Calculations on TaNbMoP3 (Amm2) (+1% uniaxial strain along [100]) with DFT (r2SCAN) yield a volume of 15.4 A^3/atom.